1. 4H-SiC, Pt_{Si} defect, 4H polytype, charge -1, spin 3/2, on the hexagonal site of Si, about C3v symmetry, nucleus: C with 4 Si at 1.87 to 1.89 Å, 4.77 Å from the atom with the most spin, mean of 9 alike: HSE06 hybrid DFT principal ¹³C hyperfine value (smallest in size) 4.77 MHz, principal ¹³C hyperfine value (middle in size) 4.82 MHz, principal ¹³C hyperfine value (largest in size) 7.85 MHz, core-polarization part of the isotropic ¹³C hyperfine coupling -0.90 MHz